Calculated properties

* bare Ru(0001) versus amorphous SiO2 with 4.1 OH per nm², initial uptake of RuO4 after the inhibitor acetylacetone (enol) (100 Pa; a layer with a one-molecule gap in each cell wherever it stays), precursor at 10 Pa: transition-state theory on optB88-vdW//r²SCAN+rVV10 (no better than guessing on published processes) (remark: r2SCAN+rVV10 missed its lab check on sticking probabilities; first steps on ideal surfaces, not a film's selectivity; one patch of a glass that a learned potential made; the limits are for a further step that takes 1 s or no time; the slab has a lower form; this approach missed its lab check on selectivity; uptake on Ru(0001) may be too high) lower estimate of log10 of the relative uptake rate, Ru(0001) vs. SiO₂, at T = 150 °C 10.1, lower estimate of log10 of the relative uptake rate, Ru(0001) vs. SiO₂, at T = 250 °C 9.0, lower estimate of log10 of the relative uptake rate, Ru(0001) vs. SiO₂, at T = 350 °C 8.2, maximum log10 ratio of uptake rates, Ru(0001) over SiO₂, at 150 °C (upper bound) 22.2, maximum log10 ratio of uptake rates, Ru(0001) over SiO₂, at 250 °C (upper bound) 21.1, maximum log10 ratio of uptake rates, Ru(0001) over SiO₂, at 350 °C (upper bound) 20.3